DFT results

compound	symmetry	theory	result
Rh₅Pt₃	P4/mmm, tetragonal	r2SCAN	formation energy per atom 0.0 eV per atom
Sc6Bi2As	P-62m	r2SCAN	V/N 23 A^3/atom
HfZrCo	Fmmm, orthorhombic	r2SCAN	mean atoms-in-molecules (AIM) charge on Hf 0.84 e; mean atoms-in-molecules (AIM) charge on Zr 0.97 e; mean atoms-in-molecules (AIM) charge on Co -1.82 e
MgCrF₅	P2₁/c, monoclinic	r2SCAN+U shifted to the HSE06 gap	photon energy at which the direct absorption coefficient reaches 1 μm⁻¹ 5.28 eV; calculated offset of the absorption onset above the band gap 0.39 eV; photon energy at which the direct absorption coefficient reaches 10 μm⁻¹ 8.44 eV; coefficient of direct absorption for 589 nm light 0.00 per μm; maximum theoretical PV efficiency for a 0.5-micrometer-thick absorber (direct absorption only) 0.0 %
AuSn₃As₂	Immm, orthorhombic	r2SCAN	intensity reflection coefficient at 450 nm 77 %; intensity reflection coefficient at 550 nm 78 %; intensity reflection coefficient at 633 nm 79 %; intensity reflection coefficient at 650 nm 79 %
Hf2CuAl3	P63/mmc	r2SCAN	magnitude of CQ(Cu) 15.5 MHz; max. NQR freq. (Cu) 7.77 MHz; EFG Vzz (Al) 0.99 ×10²¹ V/m²; asymmetry parameter of the electric field gradient at Al 0.34; magnitude of CQ(Al) 3.50 MHz; max. NQR freq. (Al) 1.03 MHz
C₂₃H₂₉O₄P	P1, triclinic	r2SCAN+rVV10 shifted to the HSE06 gap	n(0) 1.66; high-frequency dielectric constant ε∞ 2.74; n at 589 nm 1.69; double refraction at long wavelengths 0.128; birefringence (λ = 589 nm) 0.143; constringence 32
Sc2PdGa	P4/mmm	r2SCAN	V/N 18 A^3/atom